Simulation summary

With GGA-PBEsol, we obtain for La₅LiSi₄ in No. 38 (remark: doubtful: the cell and its end members may not have kept one structure) an excess enthalpy over a mechanical mixture of P4/mbm La₃Si₂ and P4/mbm Li₃Si₂ of 43.74 meV atom⁻¹.
With rev-vdW-DF2, we obtain for Ge4STe3 in Cm a calculated largest Eg near the Fermi energy of 0.296 eV and a calculated electronic gap between occupied and empty levels of 0.296 eV.
Calculations on a sheet of PtZrSb₂Br₂ in No. 6 (layer count 2) with r2SCAN+rVV10 (remark: doubtful: the cells may differ in a second way, such as a distortion that only some of them made, so their differences needn't come from the stated change) yield a work function of 4.88 eV.
With GGA-PBEsol, we obtain for a (11-20)-oriented surface of ZnGeN₂ in No. 160 (9.5 Å thick layer) a VBM depth below vacuum of 5.39 eV.